DFT results

Li₄Sc₃InTe₈ (C2/m) was studied in MS0 (remark: doubtful: it includes the strain energy of another functional's geometry), where its mixing enthalpy with respect to Pnnm LiScTe₂ and Pnnm LiInTe₂ equals 7.989 meV/atom.